Simulation summary

crystal  symmetry  system  functional  remark  result
monoclinic HfO₂  -  substitutional indium impurity at the hafnium site neighboring a substitutional fluorine impurity at the oxygen site, in its lowest form at each charge  DFT-r2SCAN  not checked against measurements  lowest principal value of the defect elastic dipole, q = -2, Fermi energy at the valence-band maximum (expansion positive) 6.4 eV; intermediate principal value of the elastic dipole tensor (positive = expansive) for charge state -2, Fermi level at the VBM 9.5 eV; largest principal value of the elastic dipole tensor in charge state -2 with the Fermi level at the VBM (positive for lattice expansion) 14.3 eV
(111) face of bare iridium  -  ordered monolayer of the carboxylic acid C13H23F3O2 (R-COOH → RCOO* + ½ H2, R = 12,12,12-trifluorododecyl)  rev-vdW-DF2  this kind of calculation missed its lab check  packing density with the lowest energy per molecule among 3.14, 3.93 and 4.49 4.49 molecules/nm²
3C-SiC  -  substitutional gallium impurity at the carbon site, charge +1, 2 unpaired electrons, no free-carrier scattering, 1e20 defects/cm³  PBEsol (partly with r2SCAN force constants) + T-matrix and Boltzmann transport  the same calculation in r2SCAN missed its lab check on dopants that give free carriers; the defect's scattering is probably a little low; leaves out scattering by the defect's spin or reorientation; may not be converged in the phonon mesh; rough, as its electronic state depends on the k-points; sensitive to a small gap between the defect's levels  κL at 200 K 208 W/(m K); κL at 400 K 125 W/(m K); κL at 600 K 92.2 W/(m K)
La-substituted polar orthorhombic ZrO₂ with La on 6.25% of cation sites and 1.56% of the O sites vacant to compensate it  -  (001) film at -2% biaxial strain, one quasi-random Zr30La2O63 cell, uniform polarization reversal with oxygen crossing the cation planes, through Pbcm  r2SCAN+rVV10  -  transition-state cell volume normalized per cation site 33.37 Å3; theoretical band gap (at the transition state) 3.8 eV
planar-constrained hexagonal h-GaN with 4.17% of the cations replaced by Li and 8.33% by Ti  -  stress-free, one quasi-random Ga42Ti4Li2N48 cell  DFT (LDA)  not checked against measurements  a-axis lattice constant 3.297 Å; c-axis lattice constant 4.595 Å
amorphous phase of In-Ga-Zn-O with 1:3:6 cation stoichiometry  -  H on metal at an O vacancy holding one H (charge +1)  HSE06 on r2SCAN geometries  such values missed their lab check, which had only other elements; a learned potential made the glass; some sites include a lasting rearrangement of the glass  magnitude of the ²H NQCC C_Q, 24-site average 0.062 MHz; ²H C_Q magnitude (min. of 24 sites) 0.027 MHz; max abs(C_Q) for ²H over 24 sites 0.090 MHz; 1σ scatter of absolute ²H C_Q values over 24 sites 0.018 MHz; mean ²H abs(C_Q), 10 sites bonded to 1 Ga and 1 Zn 0.067 MHz; mean abs(C_Q) of ²H over 7 sites coordinated by 2 Zn 0.062 MHz
wurtzite-type AlN containing O at 6.25% of anion sites and charge-balancing cation vacancies at 2.08% of cation sites  -  (0001) film at +3% biaxial strain, Al47N45O3 cell, uniform polarization reversal through the layered hexagonal structure  DFT-PBEsol  not checked against measurements  polarization switching barrier 165.1 meV per formula unit; energy difference between the reversed and initial states at fixed dopant positions 0.0 meV per formula unit
Ga1 P1  -  substitutional tellurium impurity at the phosphorus site neighboring a substitutional oxygen impurity at the phosphorus site, charge +1, spin 1/2, about C1 symmetry, nucleus: P with 4 Ga at 2.32 to 2.37 Å, 2.37 Å from the atom with the most spin  r2SCAN on HSE06 geometries  this charge is never the stable one; the isotropic part lacks core polarization  isotropic component of the phosphorus-31 hyperfine tensor 87.1 MHz; ³¹P anisotropic hyperfine coupling constant b (A∥ = a + 2b) 14.8 MHz
amorphous Ga₂O₃  -  O atom (bonded to 3 Ga; 2.93 Å from the defect) at an O vacancy with one H 3.0 Å away (charge -1; as H on metal; the missing O was bonded to 3 Ga; the metals nearest to the vacant site are Ga at 1.0 Å, Ga at 1.8 Å, Ga at 2.5 Å, Ga at 3.0 Å and Ga at 3.2 Å)  DFT-r2SCAN  such values missed their lab check; a learned potential made the glass; metals trap two of the electrons; includes a lasting rearrangement of the glass  nuclear quadrupole coupling constant C_Q of ¹⁷O 4.22 MHz; quadrupole asymmetry parameter η 0.88
reaction of IrH(PF₃)₄ with HCl to form IrCl(PF₃)₄ and H₂ in the gas phase  -  -  ωB97X-D3(BJ)  -  change in entropy from reactants to products at 298 K and 1 bar -40.9 J/(mol K); ΔZPVE from reactants to products -8.0 kJ mol⁻¹
Cr segregated at the Σ9 (114)[11̄0] symmetric tilt grain boundary in bcc Mo  -  substituting for Mo 1.3 Å from the boundary plane, one solute atom per 0.84 nm²  DFT-r2SCAN  this method missed its lab check  E_seg relative to a substitutional site in bulk Mo (negative if bound) -0.20 eV
gas-phase reaction CoCp(CO)2 + SiF(OSiH3)3 → CoF(CO)2 + Si(OSiH3)3(cyclo[CHCHCHCHCH])  -  second reactant: a molecular model of a fluoride; surface modeled: silica  r2SCAN-D4//ωB97X-D3(BJ)  not checked against measurements; another of the model's groups binds in the highest saddle, which may lie too low  enthalpy of the transition state at 298 K relative to the separated reactants for step 2 of 2 on the triplet pathway 191.5 kJ mol⁻¹
an O vacancy with added H near the interface of amorphous Al2O3 on SnO(001)  -  2.7 Å into the SnO from interface 1  HSE06+D3(BJ)  one site in one model; this method missed its lab check  isotropic Sn-119 hyperfine coupling constant of the atom with the largest spin density, charge state 0 523.2 MHz
aqueous-phase [Ce(C₅H₇O₂)₂(H₂O)₄]+  -  square antiprismatic, doublet, ligand bound by 4 carbonyl O; ligand, in any protonation state: acetylacetonate  ωB97M-V/SMD//B3LYP-D4 with 12 explicit outer waters  -  total intrinsic atomic orbital (IAO) charge on the outer waters 0.08 e
diamond (C)  -  substitutional platinum impurity, charge -1, spin 3/2, about Td symmetry, nucleus: C with 4 C at 1.54 Å, 4.62 Å from the atom with the most spin, mean of 4 alike  r2SCAN on HSE06 geometries  in a test radical the isotropic part was over 25% off the all-electron value  ¹³C Fermi contact term a 3.02 MHz; b(¹³C) (where A∥ = a + 2b) 0.12 MHz
vacant O site near the boundary between non-crystalline HfO₂ and non-crystalline In₂O₃  -  2.0 Å into the amorphous HfO2 from interface 1, at a site bonded to 3 Hf + 1 In  DFT-r2SCAN  one site in one model; shallow levels aren't counted; a lower state of another sort isn't counted; a lower structure may be missing  most stable charge state over the full EF range of the a-In₂O₃ bandgap 2 e
monolayer of Ga₂Se₂Te adopting the α-In₂Se₃ structure, layer sequence Te–Ga–Se–Ga–Se from top to bottom  -  relaxed from a polar start, fourfold metal below and sixfold above  r2SCAN+rVV10  not checked against measurements; another form is lower than the polar one  valence band maximum at the Γ point with respect to the top-surface vacuum level -5.221 eV; Γ-point CB edge position vs. top vacuum level -4.936 eV
formation of Pt(CH₂)(CH₃)(CO)₂ and OH from Pt(CH₃)₂(CO)₂ and a free O atom via gas-phase abstraction  -  -  transition-state theory with Eckart tunneling on ωB97M-V//ωB97X-D3(BJ)  not checked against measurements  log₁₀ reaction probability per collision (100 °C, high-pressure limit) -3.7; log₁₀ reaction probability per collision (200 °C, high-pressure limit) -3.6; log₁₀ reaction probability per collision (300 °C, high-pressure limit) -3.4; log₁₀ reaction probability per collision (400 °C, high-pressure limit) -3.3
amorphous ternary oxide containing indium and zinc in a mole ratio of 1 to 1  -  Zn atom (bonded to 4 O; 3.48 Å from the defect) at interstitial H (charge -1; as a hydroxyl; nearest metals In at 2.6 Å, Zn at 2.6 Å, In at 2.6 Å, In at 2.9 Å and Zn at 2.9 Å)  HSE06 on r2SCAN geometries  such values missed their lab check; a learned potential made the glass; metals trap two of the electrons, and in HSE06 such forms are almost never as stable as charge +1; includes a lasting rearrangement of the glass  ⁶⁷Zn quadrupole coupling C_Q (eQV_zz/h) 21.3 MHz
amorphous ternary oxide containing indium and gallium in a mole ratio of 1 to 5  -  Ga atom (bonded to 5 O; 2.99 Å from the defect) at interstitial H (charge -1; as H on metal; nearest metals Ga at 1.6 Å, In at 2.1 Å, Ga at 3.0 Å, Ga at 3.0 Å and Ga at 3.3 Å)  HSE06 on r2SCAN geometries  such values missed their lab check; a learned potential made the glass; usually not the lowest form at this charge  C_Q (e²qQ/h) of ⁷¹Ga 12.5 MHz
aqueous-phase [Bi(CH₃N₅)₂(OH)₂(H₂O)]+  -  roughly square pyramidal, singlet, ligand bound by 2 ring N, protonated at ring N ×2; ligand, in any protonation state: 5-aminotetrazolate  ωB97M-V/SMD//B3LYP-D4 with no outer waters  -  Bi–N(ring) WBI 0.30; Bi–OH Wiberg bond index (min) 0.62; max. WBI(Bi–OH) 0.66; Wiberg bond index (WBI) of the Bi–water bond 0.12
Al1 Sc1  Pm3̄m  substitutional tin impurity at the aluminum site, rich limits set by the pure elements or spontaneous vacancies, ignoring other compounds  RPBE on r2SCAN geometries  not checked against measurements  solution energy of Sn under Sc-rich conditions, relative to bulk Sn -0.71 eV; solution energy of Sn under Al-rich conditions, relative to bulk Sn 0.15 eV
clean rutile-type GeO₂(110)  -  etch step COF2(g) → COF (on 1 O) + F (on 1 Ge) (COF2 breaking its C-F bond), 1.07 nm² cell  transition-state theory on r2SCAN+rVV10  not checked against measurements; sensitive to the slab's thickness  decadic logarithm of the barrier-crossing frequency per vacant site in s⁻¹ from the gas at 1 Torr and 250 °C 2.1; decadic logarithm of the barrier-crossing frequency per vacant site in s⁻¹ from the gas at 1 Torr and 600 °C 1.8; log10 k (k in s⁻¹, reaction from the adsorbed state, 25 °C) 1.5; log10 k (k in s⁻¹, reaction from the adsorbed state, 250 °C) 6.2; log10 k (k in s⁻¹, reaction from the adsorbed state, 600 °C) 8.7
fluorine interstitial close to the amorphous Al₂O₃/amorphous InGaZn₄O₇ interface  -  0.3 Å into the amorphous Al2O3 from interface 1, bonded to 2 Al at charge +3, bonded to 1 Al + 1 Zn at charge -1  DFT-HSE06  one site in one model; a metastable level; the glass itself may hold the carrier; this method missed its lab check  defect level (0/-1) above EV of a-InGaZn₄O₇ 0.88 eV; thermodynamic transition level (0/-1), energy below the conduction band minimum of amorphous InGaZn₄O₇ 1.59 eV; defect level (0/-1) above EV of a-Al₂O₃ 0.75 eV; thermodynamic transition level (0/-1), energy below the conduction band minimum of amorphous Al₂O₃ 4.69 eV
amorphous phase of In-Ga-Zn-O with 3:1:1 cation stoichiometry  -  In atom (bonded to 6 O; 3.33 Å from the defect) at an O vacancy with one H 2.9 Å away (charge -1; as H on metal; the missing O was bonded to 2 In, 1 Ga and 1 Zn; the metals nearest to the vacant site are Ga at 1.4 Å, In at 2.0 Å, In at 2.2 Å, Zn at 2.4 Å and Ga at 3.2 Å)  LAK on r2SCAN geometries  such values missed their lab check, which had only other elements; a learned potential made the glass; the structure isn't a minimum in HSE06; it may ionize in a larger cell; metals trap two of the electrons, and in HSE06 such forms are almost never as stable as charge +1  ¹¹⁵In nuclear quadrupole coupling constant (C_Q) -152 MHz
As1 Ga1  -  hydrogen at an interstitial site neighboring a gallium-on-arsenic antisite, in its lowest form at each charge  DD-r2SCAN  -  Ω_rel at q = 0 11.4 Å3; biaxial strain coefficient of the defect formation energy ((001) plane, tensile positive), lowest value over all orientations, charge state 0 -66 meV/%; largest (most positive or least negative) strain derivative of the formation energy among defect orientations, (001) biaxial tension, q = 0 -58 meV/%; lowest slope of formation energy vs. tensile strain among defect orientations, uniaxial stress along [110], charge 0 -55 meV/%; highest slope of formation energy vs. tensile strain among defect orientations, uniaxial stress along [110], charge 0 -5 meV/%
SiH₂I₂* → SiHI₂* + H* on the Si-terminated tetragonal WSi₂(112) surface with 4.8 CH₃/nm² preadsorbed  -  1.24 nm² cell  optB88-vdW//rev-vdW-DF2  not checked against measurements; the surface itself rearranges; the layer rearranges into a higher form than its reference, and a lower one may exist  reaction energy at infinite separation of the adsorbed species -0.18 eV
amorphous In-Ga-Zn oxide (In:Ga:Zn = 1:1:4)  -  Ga atom (bonded to 4 O; 3.47 Å from the defect) at an O vacancy (charge 0; the missing O was bonded to 4 Zn; nearest metals Zn at 1.6 Å, Zn at 1.7 Å, Zn at 1.8 Å, Zn at 1.8 Å and Ga at 3.5 Å)  DFT-r2SCAN  such values missed their lab check; a learned potential made the glass  C_Q (e²qQ/h) of ⁷¹Ga -9.4 MHz; quadrupole asymmetry parameter η 0.50
amorphous ternary oxide containing indium and gallium in a mole ratio of 2 to 1  -  In atom (bonded to 6 O; 3.74 Å from the defect) at an O vacancy (charge +2; the missing O was bonded to 4 In; nearest metals In at 2.1 Å, In at 2.2 Å, In at 2.4 Å, In at 2.7 Å and In at 3.2 Å)  HSE06 on r2SCAN geometries  such values missed their lab check, which had only other elements; a learned potential made the glass  ¹¹⁵In nuclear quadrupole coupling constant (C_Q) 292 MHz
Fe2 cluster adsorbed on clean RuO₂(110)  -  unreacted with the surface  DFT-PBEsol  the same calculation in r2SCAN+rVV10 missed its lab check; the slab's magnetism may be an artefact  heaped or upright form energy, taken relative to the flat-lying form 2.38 eV
hydrogenated a-C containing 36 atom % H (C₉₆H₅₄ supercell)  -  reaction C-C + HBr → C-Br + H-C of one molecule with one C-C bond, at one 1.58 Å bond picked as typical, with the attacked C bonded to 2 H and 2 C, and the leaving C to 1 H and 3 C at angles of 101°, 106° and 113° to the bond  rev-vdW-DF2 on r2SCAN+rVV10 geometries  not checked against measurements; the glass is a bond-switching model  encounter complex energy relative to the infinitely separated molecule and glass 0.82 eV
a shorted capacitor of polar (Pca21) Hf0.5Zr0.5O2 (001) between W(110) electrodes  -  8 cation planes thick, ordered alloy, bcc W strained to fit the film, abrupt single-domain model, polarization counted from cubic fluorite, with Mo in place of the metal of the electrode's first plane at its top interface, polarized toward the top interface, planes counted from the interface that the polarization points away from  r2SCAN+rVV10  not checked against measurements  local density of states at the Fermi energy in cation plane 7 0.010 per eV per cation; local density of states at the Fermi energy in cation plane 8 0.19 per eV per cation